Simulation summary

r²SCAN ΔSCF on r²SCAN+rVV10 geometries run on β-Si₃N₄ (0001) facet functionalized with NH₂ at 6.0/nm² and NH at 6.0/nm², C atom (in C6H18HfN3; bonded to 3 H and N; one of 6 alike) of the adsorbed product of the step N-H* + HfCp(NMe2)3 → N-Hf(NMe2)3* + CpH, coverage 0.67 per nm² (remark: not checked against measurements; the product may have lower forms) finished: XPS C 1s chemical shift referenced to C bonded to 3 H and one N in gaseous tris(dimethylamido)cyclopentadienylhafnium = -1.54 eV, initial-state component of the C 1s chemical shift with respect to C with one N and 3 H neighbours in cyclopentadienyl tris(dimethylamino)hafnium vapour = -0.79 eV, core-hole screening contribution to the C 1s BE shift (referenced to C with 3 H and one N as bonded neighbors in HfCp(NMe2)3 vapor) = -0.75 eV
r²SCAN ΔSCF on r²SCAN+rVV10 geometries run on bare RuAl(110), C atom (bonded to H and 2 C, and to Ru of the surface; one of 2 alike) of intact adsorbed Pt(MeCp)Me3, coverage 1.00 per nm² (remark: not checked against measurements; partly dissociated, with a bond stretched by over 18%; at best metastable, as a reacted form is lower) finished: core-level C 1s binding-energy shift (relative to C bonded to H, 2 C and Pt in gaseous Pt(MeCp)Me3, 1.41, 1.43 and 2.33 Å from its heavy neighbours, after adding the adsorbate-free surface's work function) = -1.77 eV, initial-state part of the C 1s shift (relative to C bonded to H, 2 C and Pt in gaseous Pt(MeCp)Me3, 1.41, 1.43 and 2.33 Å from its heavy neighbours, after adding the adsorbate-free surface's work function) = 0.62 eV, final-state (screening) part of the C 1s shift (relative to C bonded to H, 2 C and Pt in gaseous Pt(MeCp)Me3, 1.41, 1.43 and 2.33 Å from its heavy neighbours, after adding the adsorbate-free surface's work function) = -2.39 eV
r²SCAN ΔSCF on r²SCAN+rVV10 geometries run on OH-terminated amorphous Al₂O₃ (7.2 OH nm⁻²), C atom (bonded to O and Co; one of 2 alike) of intact adsorbed CoCp(CO)2, coverage 0.90 per nm² (remark: not checked against measurements; one small patch, and a learned potential made the glass; the surface is metastable, as it has a lower form) finished: core-level C 1s binding-energy shift (relative to C bonded to O and Co in gaseous CoCp(CO)2) = 0.10 eV, initial-state part of the C 1s shift (relative to C bonded to O and Co in gaseous CoCp(CO)2) = 0.80 eV, final-state (screening) part of the C 1s shift (relative to C bonded to O and Co in gaseous CoCp(CO)2) = -0.70 eV
HSE06 ΔSCF on r²SCAN+rVV10 geometries run on OH-terminated amorphous SiO₂ (4.1 OH nm⁻²), C atom (in C3H8HfN; bonded to 3 H and C) of the adsorbed product of the step O-H* + (O)2Hf(NEtMe)2* → (O)3Hf(NEtMe)* + HNEtMe (earlier: Hf(NEtMe)4 binds at O-H and loses NEtMe as HNEtMe, then the grafted group loses NEtMe as HNEtMe to another O-H), coverage 0.69 per nm² (remark: not checked against measurements; one small patch, and a learned potential made the glass; the surface is metastable, as it has a lower form; the product may have lower forms) finished: C 1s binding energy shift relative to C bonded to 3 H and one C in gas-phase Hf(NEtMe)4 = 0.34 eV
r²SCAN ΔSCF on r²SCAN+rVV10 geometries run on bare, unpassivated (001) surface of the C54 polymorph of TiSi₂, C atom (in C3H9Pt; bonded to 3 H and Pt) of reacted Pt(MeCp)Me3 (split into C3H9Pt (on Si and Ti) and C6H7 (on Ti)), coverage 0.64 per nm² (remark: not checked against measurements; the thin slab distorts; the surface is metastable, as it has a lower form; other products may be lower) finished: shift in carbon 1s binding energy from that of carbon bonded to 3 H and Pt in gaseous trimethyl(methylcyclopentadienyl)platinum(IV), after addition of the adsorbate-free surface's work function = -1.82 eV, initial-state part of the C 1s shift (relative to C bonded to 3 H and Pt in gaseous Pt(MeCp)Me3, after adding the adsorbate-free surface's work function) = 0.15 eV, final-state (screening) part of the C 1s shift (relative to C bonded to 3 H and Pt in gaseous Pt(MeCp)Me3, after adding the adsorbate-free surface's work function) = -1.97 eV
HSE06 ΔSCF on r²SCAN+rVV10 geometries run on (111) face of silicon whose topmost atoms each carry a single hydrogen atom, C atom (in C5H3F6O2; bonded to H and 2 C) of reacted hexafluoroacetylacetone (enol) (turned into C5H3F6O2 (with H from the slab, on Si)), coverage 0.87 per nm² (remark: not checked against measurements; other products may be lower) finished: ΔEB(C 1s) relative to C bound to H and 2 C in gaseous H(hfac) = -2.35 eV
r²SCAN ΔSCF run on 4H-SiC, interstitial hydrogen atom next to a carbon self-interstitial (Hᵢ–Cᵢ), 4H polytype, charge -1, on the C site with 4 Si at 1.88 to 1.90 Å, atom: C with 1 H at 1.09 Å, 1 C at 1.47 Å and 2 Si at 1.72 to 1.84 Å, part of the defect (remark: such values missed their lab check; it made C-H's shift too negative) finished: ΔEB(C 1s) relative to the perfect-crystal C site average = -1.08 eV
r²SCAN ΔSCF on r²SCAN+rVV10 geometries run on clean (110) surface of molybdenum, C atom (in CO; bonded to O, and to 3 Mo of the surface) of reacted COS (split into CO (on Mo) and S (on Mo)), coverage 0.89 per nm² (remark: not checked against measurements; other products may be lower) finished: carbon 1s binding energy plus the work function of the adsorbate-free surface, relative to the 1s binding energy of carbon bonded to oxygen and sulfur in COS vapor = -6.07 eV, initial-state part of the C 1s shift (relative to C bonded to O and S in gaseous COS, after adding the adsorbate-free surface's work function) = -1.50 eV, final-state (screening) part of the C 1s shift (relative to C bonded to O and S in gaseous COS, after adding the adsorbate-free surface's work function) = -4.57 eV
r²SCAN ΔSCF on r²SCAN+rVV10 geometries run on clean monoclinic HfO₂(1̄11) slab, C atom (bonded to 3 H and C; 1.8 Å above the adsorbate-free surface's top heavy atom) of intact adsorbed GaEt3, coverage 0.76 per nm² (remark: not checked against measurements) finished: C 1s core-level shift (CLS) referenced to the C atom with 3 H and one C as neighbors in an isolated GaEt3 molecule = -0.60 eV, initial-state part of the C 1s shift (relative to C bonded to 3 H and C in gaseous GaEt3) = 0.67 eV, final-state (screening) part of the C 1s shift (relative to C bonded to 3 H and C in gaseous GaEt3) = -1.27 eV
PBEsol ΔSCF on HSE06 geometries run on SiO2 on the polar faces of 4H-SiC, C atom (bonded to 1 C at 1.48 Å and 4 Si at 1.70 to 2.06 Å; 2.4 Å from the defect's centre; 4.0 Å into the 4H-SiC from the interface at the C face (000-1) of 4H-SiC) at interstitial C (charge -2; 5.9 Å into the 4H-SiC from the interface at the C face (000-1) of 4H-SiC) in a stack (remark: atoms' shifts narrowly missed their lab check; one small model of the interface; includes a wider rearrangement of the stack; atoms move off their sites) finished: C 1s binding energy shift with respect to the average in the interior of defect-free 4H-SiC = -2.16 eV, ΔE_init(C 1s) relative to the mean binding energy inside defect-free 4H-SiC = -1.96 eV, screening term in ΔEB(C 1s), with the mean line inside the defect-free 4H-SiC taken as zero = -0.20 eV
RPBE ΔSCF on r²SCAN+rVV10 geometries run on clean (0001) surface of ruthenium, C atom (bonded to 3 H and Si; one of 3 alike) of intact adsorbed SiMe3F, coverage 0.99 per nm² (remark: not checked against measurements; at best metastable, as a reacted form is lower) finished: core-level C 1s binding-energy shift (relative to C bonded to 3 H and Si in gaseous SiMe3F, after adding the adsorbate-free surface's work function) = -1.10 eV
RPBE ΔSCF on r²SCAN+rVV10 geometries run on clean (111) surface of rhodium, C atom (bonded to 2 O and C) of intact adsorbed EtCOOH, coverage 1.01 per nm² (remark: not checked against measurements) finished: shift in carbon 1s binding energy from that of C bonded to 2 O and C in propionic acid vapor, once the pre-adsorption surface work function is added = -2.33 eV
HSE06 ΔSCF on r²SCAN+rVV10 geometries run on hydroxylated anatase TiO2(001), with 4.7 terminal OH per nm², C atom (in C2H5Zn; bonded to 3 H and C) of the adsorbed product of the step O-H* + ZnEt2 → O-ZnEt* + C2H6, coverage 0.78 per nm² (remark: not checked against measurements; the real surface's full reconstruction is left out; the product may have lower forms) finished: core-level C 1s binding-energy shift (relative to C bonded to 3 H and C in gaseous ZnEt2) = -0.78 eV
r²SCAN ΔSCF on r²SCAN+rVV10 geometries run on bare W(110), C atom (in C4H9S; bonded to 3 H and C) of reacted BuSH (split into C4H9S (on W) and H (on W)), coverage 0.88 per nm² (remark: not checked against measurements; other products may be lower) finished: core-level C 1s binding-energy shift (relative to C bonded to 3 H and C in gaseous BuSH, after adding the adsorbate-free surface's work function) = -0.95 eV, initial-state part of the C 1s shift (relative to C bonded to 3 H and C in gaseous BuSH, after adding the adsorbate-free surface's work function) = 0.86 eV, final-state (screening) part of the C 1s shift (relative to C bonded to 3 H and C in gaseous BuSH, after adding the adsorbate-free surface's work function) = -1.81 eV
r²SCAN ΔSCF on r²SCAN+rVV10 geometries run on bare NiSi(010), in the setting Pnma, whose b is the shortest axis, C atom (bonded to H, 2 C and Co; one of 2 alike) of intact adsorbed CoCp(CO)2, coverage 0.89 per nm² (remark: not checked against measurements; the thin slab distorts; the surface is metastable, as it has a lower form; partly dissociated, with a bond stretched by over 18%; a bond of the surface opens) finished: core-level C 1s binding-energy shift (relative to C bonded to H, 2 C and Co in gaseous CoCp(CO)2, after adding the adsorbate-free surface's work function) = -2.13 eV, initial-state part of the C 1s shift (relative to C bonded to H, 2 C and Co in gaseous CoCp(CO)2, after adding the adsorbate-free surface's work function) = 0.41 eV, final-state (screening) part of the C 1s shift (relative to C bonded to H, 2 C and Co in gaseous CoCp(CO)2, after adding the adsorbate-free surface's work function) = -2.54 eV
r²SCAN ΔSCF on r²SCAN+rVV10 geometries run on clean (111) surface of iridium, C atom (in C2H6B; bonded to 3 H and B, and to Ir of the surface) of reacted BMe3 (split into C2H6B (on Ir) and CH3 (on Ir)), coverage 0.98 per nm² (remark: not checked against measurements; other products may be lower) finished: core-level C 1s binding-energy shift (relative to C bonded to 3 H and B in gaseous BMe3, after adding the adsorbate-free surface's work function) = -0.85 eV, initial-state part of the C 1s shift (relative to C bonded to 3 H and B in gaseous BMe3, after adding the adsorbate-free surface's work function) = 2.22 eV, final-state (screening) part of the C 1s shift (relative to C bonded to 3 H and B in gaseous BMe3, after adding the adsorbate-free surface's work function) = -3.07 eV
r²SCAN ΔSCF on r²SCAN+rVV10 geometries run on clean (0001) surface of cobalt, C atom (in CH3; bonded to 3 H, and to 3 Co of the surface; one of 2 alike) of reacted AlMe3 (split into CH3Al (on Co) and 2 × CH3 (on Co)), coverage 1.19 per nm² (remark: not checked against measurements; other products may be lower) finished: chemical shift of the carbon 1s binding energy relative to carbon bound to 3 H and Al in vapour-phase trimethylaluminium, after adding the work function that the surface has before adsorption = -0.56 eV, initial-state part of the C 1s shift (relative to C bonded to 3 H and Al in gaseous AlMe3, after adding the adsorbate-free surface's work function) = 2.65 eV, final-state (screening) part of the C 1s shift (relative to C bonded to 3 H and Al in gaseous AlMe3, after adding the adsorbate-free surface's work function) = -3.21 eV
r²SCAN ΔSCF on r²SCAN+rVV10 geometries run on bare NiAl(110), C atom (bonded to 2 H, C and Ga; C-C 1.52 Å, C-Ga 1.99 Å) of intact adsorbed GaEt3, coverage 1.08 per nm² (remark: not checked against measurements; at best metastable, as a reacted form is lower) finished: core-level C 1s binding-energy shift (relative to C bonded to 2 H, C and Ga in gaseous GaEt3, after adding the adsorbate-free surface's work function) = -1.17 eV, initial-state part of the C 1s shift (relative to C bonded to 2 H, C and Ga in gaseous GaEt3, after adding the adsorbate-free surface's work function) = 0.75 eV, final-state (screening) part of the C 1s shift (relative to C bonded to 2 H, C and Ga in gaseous GaEt3, after adding the adsorbate-free surface's work function) = -1.92 eV
PBEsol ΔSCF on r²SCAN+rVV10 geometries run on bare a-InGaZnO₄ surface, C atom (bonded to 3 H and C) of intact adsorbed EtSH, coverage 0.86 per nm² (remark: not checked against measurements; one small patch, and a learned potential made the glass; at best metastable, as a reacted form is lower) finished: C 1s core-electron binding energy shift (ΔCEBE) from C bonded to 3 H and C in an isolated EtSH molecule = -0.45 eV
PBEsol ΔSCF on r²SCAN+rVV10 geometries run on bare CoSi2(111), ending in a Si-Co-Si trilayer, C atom (bonded to H, N and C, and to Si of the surface) of intact adsorbed pyrrole, coverage 0.91 per nm² (remark: not checked against measurements) finished: core-level C 1s binding-energy shift (relative to C bonded to H, N and C in gaseous pyrrole, after adding the adsorbate-free surface's work function) = -0.16 eV